- Heusler Pd2HfAl, geometry optimized at the r²SCAN level: r2SCAN + SOC (remark: the lattice has imaginary phonons at 295 K in one or more functionals) ballistic conductance per area (across the (001) plane) 0.571 ×10¹⁵ S/m², ballistic conductance per area (across the (110) plane) 0.648 ×10¹⁵ S/m², ballistic conductance per area (across the (111) plane) 0.697 ×10¹⁵ S/m²
- orthorhombic LiBaGe2 (No. 62), structure optimized with r2SCAN, axes chosen so that c > a > b: r²SCAN ballistic conductance per area (across the (111) plane) 0.217 ×10¹⁵ S/m²